Calculated properties

rutile titanium dioxide, neutral interstitial lithium atom (Li_i), 24-atom host supercell, O-rich regime; SevenNet-l3i5+D3(BJ) (machine-learned potential); E_form: -1.40 eV
fcc palladium, neutral interstitial nitrogen atom (N_i), 27-atom host supercell, chemical potentials taken from the elemental phases; SevenNet-0 (machine-learned potential); E_form: 1.41 eV
chromium gallium carbide MAX phase (P63/mmc), neutral gallium vacancy (VGa), 32-atom host supercell, chemical potentials taken from the elemental phases; PET-OMat-S (machine-learned potential); E_form: 1.96 eV
4H-zinc sulfide, neutral sulfur vacancy (VS) (site 2 of 2), 32-atom host supercell, Zn-rich regime; PBEsol; E_form: 2.15 eV
potassium tetrachloroplatinate (K2PtCl4) (P4/mmm), neutral potassium vacancy (VK), 28-atom host supercell, chemical potentials taken from the elemental phases; MACE-MPA-0 (machine-learned potential); E_form: 3.33 eV
BaFe2Al9 (P6/mmm), neutral aluminum vacancy (VAl) (10-fold site), 24-atom host supercell, chemical potentials taken from the elemental phases; MS2 (remark: doubtful: it includes the strain energy of another functional's geometry); E_form: 2.18 eV
rhombohedral Sb (R-3m), neutral Sb vacancy, 32-atom cell, from the pure elements; vdW-DF (remark: doubtful: it includes the strain energy of another functional's geometry); E_form: 0.69 eV [experiment: Sb (rhombohedral, R-3m): vacancy formation energy = 1.4 eV]
Fe3Ni (Fm-3m), neutral iron vacancy (VFe) (next to 4 Fe and 4 Ni), 32-atom host supercell, Fe-rich regime; PET-OMat-S (machine-learned potential); E_form: 1.50 eV
indium phosphide (InP) (I-4m2), neutral native phosphorus interstitial (P_i), -1.5% biaxial (001) strain, 32-atom supercell, P-rich conditions; PBE+D3(BJ) (remark: doubtful: it includes the strain energy of another functional's geometry); E_form: 2.91 eV
LiAgAu2I8 (P-1), neutral silver-on-gold antisite (AgAu) (site 1 of 2), 24-atom host supercell, chemical potentials taken from the elemental phases; PBE+D3(BJ); E_form: 0.11 eV
bismuth oxyselenide (Bi2O2Se) (I4/mmm), neutral native oxygen interstitial (O_i), 25-atom host supercell, chemical potentials taken from the elemental phases; PBE; E_form: -0.42 eV
diamond-cubic Ge (Fd-3m), neutral Ge interstitial, 32-atom cell, from the pure elements; SCAN (remark: doubtful: it includes the strain energy of another functional's geometry); E_form: 3.36 eV
BYNO (Ba2YNbO6) (Fm-3m), neutral yttrium-on-barium antisite (YBa), 30-atom host supercell, chemical potentials taken from the elemental phases; TPSS (remark: doubtful: it includes the strain energy of another functional's geometry); E_form: 2.08 eV
WMoN2 (P63/mmc), neutral molybdenum vacancy (VMo), 32-atom host supercell, chemical potentials taken from the elemental phases; PET-OMat-S (machine-learned potential); E_form: -0.34 eV
Sc4SnO8 (C2/m), neutral O vacancy (next to 1 Sc and 2 Sn), 26-atom cell, from the pure elements; MACE-MPA-0+D3(BJ) (machine-learned potential); E_form: 5.06 eV
W3MoN4 (Cm), neutral tungsten vacancy (VW) (site 3 of 3), 24-atom host supercell, chemical potentials taken from the elemental phases; PBE; E_form: -2.30 eV
1T-platinum ditelluride, neutral native platinum interstitial (Pt_i), 27-atom host supercell, Te-rich regime; PBE+D3(BJ) (remark: doubtful); E_form: 2.33 eV
Cs2HgGeCl6 (Amm2), neutral native cesium interstitial (Cs_i), 30-atom host supercell, chemical potentials taken from the elemental phases; PBE+D3(BJ) (remark: doubtful: it includes the strain energy of another functional's geometry); E_form: -0.42 eV
WMo3S3Se5 (P3m1), neutral W interstitial, 36-atom cell, from the pure elements; optB88-vdW (remark: doubtful: it includes the strain energy of another functional's geometry); E_form: 4.59 eV
InAl2N3 (Cmc21), neutral aluminum vacancy (VAl) (site 1 of 2), 24-atom host supercell, chemical potentials taken from the elemental phases; PBE+D4 (remark: doubtful: it includes the strain energy of another functional's geometry); E_form: 8.93 eV
Mg2TiGeO6 (R3), neutral magnesium-on-titanium antisite (MgTi), 40-atom host supercell, chemical potentials taken from the elemental phases; r2SCAN (remark: doubtful: it includes the strain energy of another functional's geometry); E_form: 7.00 eV
Ga3AlAs4 (P3m1), neutral Ga vacancy (site 1 of 3), 32-atom cell, from the pure elements; r2SCAN (remark: doubtful: it includes the strain energy of another functional's geometry); E_form: 3.94 eV
NiAl7 (C2/m), neutral interstitial hydrogen atom (H_i), 32-atom host supercell, chemical potentials taken from the elemental phases; r2SCAN (remark: doubtful: it includes the strain energy of another functional's geometry); E_form: 0.68 eV
spinel cadmium indate (Fd-3m), neutral interstitial hydrogen atom (H_i), 28-atom host supercell, chemical potentials taken from the elemental phases; MS2 (remark: doubtful: it includes the strain energy of another functional's geometry); E_form: 0.59 eV
HfZrGe2O8 (C2), neutral oxygen vacancy (VO) (site 2 of 2), 24-atom host supercell, chemical potentials taken from the elemental phases; LAK (remark: doubtful: it includes the strain energy of another functional's geometry); E_form: 4.39 eV
In3Ga2As3Sb2 (Cm), neutral indium-on-antimony antisite (InSb) (next to 4 In), 30-atom host supercell, chemical potentials taken from the elemental phases; r2SCAN; E_form: 1.20 eV
A15 Nb3Pb (Pm-3n), neutral H interstitial, 32-atom cell, Pb-rich; r2SCAN (remark: doubtful: it includes the strain energy of another functional's geometry); E_form: -0.23 eV
NbW2CN2 (C2), neutral tungsten-on-niobium antisite (WNb), 24-atom host supercell, chemical potentials taken from the elemental phases; PET-OMat-S (machine-learned potential); E_form: 1.46 eV
TiSiC2 (P1), neutral carbon vacancy (VC) (site 7 of 8), 48-atom host supercell, chemical potentials taken from the elemental phases; PBE; E_form: 1.17 eV
WGeSi (I4mm), neutral tungsten-on-germanium antisite (WGe), 27-atom host supercell, chemical potentials taken from the elemental phases; PBEsol; E_form: 2.87 eV
InGaAl2O6 (R3), neutral interstitial lithium atom (Li_i), 40-atom host supercell, chemical potentials taken from the elemental phases; LDA (remark: doubtful: it includes the strain energy of another functional's geometry); E_form: 0.41 eV
Ag5SnPbO6 (P312), neutral native lead interstitial (Pb_i), 26-atom host supercell, chemical potentials taken from the elemental phases; r2SCAN; E_form: 1.05 eV